* ordered PbTe0.5S0.5 [R-3m]: r2SCAN meta-GGA formation energy -0.57 eV per atom
* PdIrSi [P-62m]: PET-OMat-S (machine-learned potential) VRH shear modulus G 49.09 GPa, aggregate Young's modulus Y (VRH) 136.7 GPa, elastic stiffness coefficient c11 285.1 GPa, elastic stiffness coefficient c12 236.4 GPa, elastic stiffness coefficient c13 163.2 GPa, elastic stiffness coefficient c33 242.4 GPa